crystal	symmetry	case	functional	remark	result
InGaZnO4 in a low-density amorphous state at 5.24 g/cm³	-	Ga atom (bonded to 4 O; 3.17 Å from the defect) at an O vacancy holding two H (charge +2; as one H on metal and a hydroxyl; the missing O was bonded to 2 In and 1 Ga; nearest metals Ga at 1.8 Å, In at 2.3 Å, In at 2.4 Å, Ga at 3.2 Å and In at 3.4 Å)	HSE06 on r²SCAN geometries	such values missed their lab check; a learned potential made the glass; the sign means little, as η is near 1	gallium-71 quadrupolar coupling C_Q 16.4 MHz
CH3CHNHCH3 on Ru(10-15)	-	-	rev-vdW-DF2	-	adsorbate net charge from Bader charge analysis -0.09 e; work function change upon adsorption at one adsorbate per 1.35 nm² -0.63 eV; highest-frequency harmonic mode of the adsorbate 3256 1/cm
dissociation of adsorbed CH3CHCH into adsorbed CH3CCH and H on Mo/Si-terminated tetragonal MoSi2(110)	-	-	optB88-vdW//rev-vdW-DF2	the same calculation in rev-vdW-DF2 missed its lab check	intrinsic activation energy of the surface step, from the adsorbed reactant 0.33 eV
Sn adatom on free-standing bicrystalline graphene with a pentagon-heptagon tilt boundary, θ = 21.8°	-	where it lands	r²SCAN+rVV10	the spin state depends on the k-mesh	local magnetic moment on the Sn atom from Hirshfeld partitioning 0.94 μ_B; total spin moment M_tot 1.92 μ_B
3C-SiC	-	substitutional Ni impurity at the Si site (NiSi), net spin 0 μB at charge +2 and 1 μB at charge +1	DD-r²SCAN	such values missed their lab check	vertical PL energy, conduction band electron captured by the defect at q = +2 2.14 eV; vertical valence-band-to-defect transition energy, initial charge +2 0.46 eV
AuAl	P2_1/m	native Au interstitial (Au_i), cell with β = 92°	PBEsol	the same calculation in r2SCAN missed its lab check on diffusion in compounds	activation energy for migration across (100) 1.04 eV; activation energy of diffusion, formation plus migration, across (100), stoichiometric crystal at 300 °C 2.69 eV; b-axis migration barrier 0.47 eV; Qb (formation plus migration), stoichiometric composition at 300 °C 2.12 eV; activation energy for b-axis migration, measured from the lowest-lying metastable configuration on the path 0.33 eV; activation energy for migration across (001) 1.03 eV
amorphous oxide with a metal composition of In:Ga:Zn = 2:1:2	-	In atom (bonded to 6 O at 2.08 to 2.40 Å), defect-free, quenched sample 1	HSE06 on r²SCAN geometries	such values missed their lab check, which had only other elements; a learned potential made the glass	¹¹⁵In quadrupolar coupling constant C_Q 251 MHz
reaction of CH3C(O)OOH with SiH(GeH3)2(SiH3) in water to give CH3COOH and SiH(GeH3)2(OSiH3)	-	undissociated molecules at 1 mol/L in pure water, no explicit solvent	LC-ωPBE-D3(BJ)/SMD//B3LYP-D4	checked against only a few measurements	G(products) − G(reactants) at 25 °C -474.6 kJ mol⁻¹